Simulation summary

| compound | symmetry | system | functional | remark | result | experiment |
|---|---|---|---|---|---|---|
| TiTaNb4N6 | P3m1, #156 | - | r²SCAN | - | density of states within about 0.4 eV of the Fermi level 0.264 states/eV per atom | - |
| ordered Hf0.75Ti0.25O2 (001) | Immm, #71 | 10.0 Å thick | LDA | - | ionization energy 7.1 eV | - |
| LaTe3 | - | P substituting for Te (5-fold site) in a sheet, 1 in 24 | GGA-PBE | doubtful | work function 5.0 eV | - |
| Cs2SnCl6 (cesium tin(IV) chloride) | Fm-3m, #225 | neutral Sn-site vacancy (VSn), cell size N_atoms = 36 | HSE06@PBE | doubtful | calculated widest gap near the Fermi level 2.258 eV | undoped Cs2SnCl6 (vacancy-ordered double perovskite, Fm-3m): band gap 3.9 eV |
| zincblende indium phosphide (110) | F-43m, #216 | 10.5 Å thick | PBE0@PBE | - | ionization energy 5.9 eV | ionisation energy 5.69 eV ((110) face, photothreshold) |
| Sc2AlN3 | P2/m, #10 | C incorporated on the N sublattice (CN) (site 2 of 4), 16.7% C doping | GGA-PBE | doubtful | net spin moment of the cell 0.082 μB; largest spin moment on one atom 0.024 μB | - |
| ordered GaTe0.25Se0.75 | P2/m, #10 | 2D sheet, 1-layer-thick film | HSE06@PBE | - | calculated smallest direct gap 2.407 eV | - |
| MoSeS (molybdenum sulfide selenide) | P-3m1, #164 | 2D sheet, 1-layer-thick film | rSCAN | doubtful | electron affinity 3.8 eV | - |